When n-type conduction in η-TiNi3 is calculated with HSE06+SOC, the Seebeck coefficient (1e+18 cm⁻³ doping, 600 K) is 19 uV/K, the Seebeck coefficient (1e+19 cm⁻³ doping, 600 K) is 19 uV/K, the Seebeck coefficient (1e+20 cm⁻³ doping, 600 K) is 18 uV/K and the Seebeck coefficient (1e+21 cm⁻³ doping, 600 K) is 12 uV/K. When n-type conduction in ordered CdGeAs0.5P1.5 (C2) is calculated with r²SCAN+SOC, the Seebeck coefficient (1e+18 cm⁻³ doping, 600 K) is -283 uV/K, the Seebeck coefficient (1e+19 cm⁻³ doping, 600 K) is -133 uV/K and the Seebeck coefficient (1e+20 cm⁻³ doping, 600 K) is -129 uV/K. We ran HSE06+SOC on n-type conduction in Ag2In2SiS6 (Cc) and found that its Seebeck coefficient (1e+18 cm⁻³ doping, 600 K) is -408 uV/K, its Seebeck coefficient (1e+19 cm⁻³ doping, 600 K) is -218 uV/K and its Seebeck coefficient (1e+20 cm⁻³ doping, 600 K) is -75 uV/K. We ran r²SCAN+SOC on holes in chalcostibite CuSbS2 (Pnma) (remark: The undoped crystal's own electrons and holes change the coefficient by 10 μV/K or more up to 10¹⁹ per cm³ at 900 K, and the second set's often at heavier doping and lower temperature too. Those values, of which some even have their sign reversed, hang on the gap, and on giving electrons and holes the same relaxation time. r2SCAN usually makes a gap too narrow. HSE06 gives these bands a gap of 1.60 eV) and found that its Seebeck coefficient (1e+18 cm⁻³ doping, 600 K) is 742 uV/K, its Seebeck coefficient (1e+19 cm⁻³ doping, 600 K) is 548 uV/K, its Seebeck coefficient (1e+20 cm⁻³ doping, 600 K) is 351 uV/K and its Seebeck coefficient (1e+21 cm⁻³ doping, 600 K) is 168 uV/K. When holes in CuBe2GaSe4 (copper beryllium gallium selenide) (I-42m) is calculated with HSE06+SOC, the Seebeck coefficient (1e+18 cm⁻³ doping, 600 K) is 599 uV/K, the Seebeck coefficient (1e+19 cm⁻³ doping, 600 K) is 404 uV/K, the Seebeck coefficient (1e+20 cm⁻³ doping, 600 K) is 229 uV/K and the Seebeck coefficient (1e+21 cm⁻³ doping, 600 K) is 103 uV/K. We ran r²SCAN+SOC on n-type conduction in monoclinic perovskite BiScO3 and found that its Seebeck coefficient (1e+18 cm⁻³ doping, 600 K) is -532 uV/K, its Seebeck coefficient (1e+19 cm⁻³ doping, 600 K) is -336 uV/K, its Seebeck coefficient (1e+20 cm⁻³ doping, 600 K) is -157 uV/K and its Seebeck coefficient (1e+21 cm⁻³ doping, 600 K) is -62 uV/K. When holes in Ba3MoO6 (barium molybdenum oxide) (P21/c) is calculated with r²SCAN+SOC (remark: The holes are so heavy that they may hop rather than move in bands, which the calculation assumes), the Seebeck coefficient (1e+18 cm⁻³ doping, 600 K) is 804 uV/K, the Seebeck coefficient (1e+19 cm⁻³ doping, 600 K) is 606 uV/K, the Seebeck coefficient (1e+20 cm⁻³ doping, 600 K) is 408 uV/K and the Seebeck coefficient (1e+21 cm⁻³ doping, 600 K) is 208 uV/K. When holes in BaSrAuN (Cmcm) is calculated with r²SCAN+SOC (remark: The undoped crystal's own electrons and holes change the coefficient by 10 μV/K or more up to 10¹⁹ per cm³ at 300 K, up to 10²⁰ at 600 K and up to 10²¹ at 900 K, and the second set's often at heavier doping and lower temperature too. Those values, of which some even have their sign reversed, hang on the gap, and on giving electrons and holes the same relaxation time. r2SCAN usually makes a gap too narrow. HSE06 gives these bands a gap of 0.13 eV), the Seebeck coefficient (1e+18 cm⁻³ doping, 600 K) is -51 uV/K, the Seebeck coefficient (1e+19 cm⁻³ doping, 600 K) is 10 uV/K, the Seebeck coefficient (1e+20 cm⁻³ doping, 600 K) is 205 uV/K and the Seebeck coefficient (1e+21 cm⁻³ doping, 600 K) is 99 uV/K. We ran r²SCAN+SOC on n-type conduction in K-Au-Bi compound K2AuBi (Cmcm) (remark: The undoped crystal's own electrons and holes change the coefficient by 10 μV/K or more up to 10¹⁸ per cm³ at 900 K, and the second set's often at heavier doping and lower temperature too. Those values hang on the gap, and on giving electrons and holes the same relaxation time. r2SCAN usually makes a gap too narrow. HSE06 gives these bands a gap of 1.28 eV) and found that its Seebeck coefficient (1e+18 cm⁻³ doping, 600 K) is -519 uV/K, its Seebeck coefficient (1e+19 cm⁻³ doping, 600 K) is -324 uV/K, its Seebeck coefficient (1e+20 cm⁻³ doping, 600 K) is -158 uV/K and its Seebeck coefficient (1e+21 cm⁻³ doping, 600 K) is -81 uV/K. When n-type conduction in ScMo2O7F (P2/c) is calculated with HSE06+SOC, the Seebeck coefficient (1e+18 cm⁻³ doping, 600 K) is -662 uV/K, the Seebeck coefficient (1e+19 cm⁻³ doping, 600 K) is -464 uV/K, the Seebeck coefficient (1e+20 cm⁻³ doping, 600 K) is -266 uV/K and the Seebeck coefficient (1e+21 cm⁻³ doping, 600 K) is -82 uV/K. When holes in C16H6O8Pb2 (C2/m) is calculated with r²SCAN+SOC, the Seebeck coefficient (1e+18 cm⁻³ doping, 600 K) is 660 uV/K, the Seebeck coefficient (1e+19 cm⁻³ doping, 600 K) is 462 uV/K, the Seebeck coefficient (1e+20 cm⁻³ doping, 600 K) is 263 uV/K and the Seebeck coefficient (1e+21 cm⁻³ doping, 600 K) is 68 uV/K. We ran r²SCAN+SOC on holes in TaRuP (tantalum ruthenium phosphide) (Pnma) (remark: The undoped crystal's own electrons and holes change the coefficient by 10 μV/K or more up to 10²¹ per cm³ at 300 K, up to 10²¹ at 600 K and up to 10²¹ at 900 K, and the second set's often at heavier doping and lower temperature too. Those values, of which some even have their sign reversed, hang on the overlap, and on giving electrons and holes the same relaxation time. r2SCAN can close a real gap. HSE06 gives these bands no gap) and found that its Seebeck coefficient (1e+18 cm⁻³ doping, 600 K) is -3 uV/K, its Seebeck coefficient (1e+19 cm⁻³ doping, 600 K) is -3 uV/K, its Seebeck coefficient (1e+20 cm⁻³ doping, 600 K) is -3 uV/K and its Seebeck coefficient (1e+21 cm⁻³ doping, 600 K) is -1 uV/K.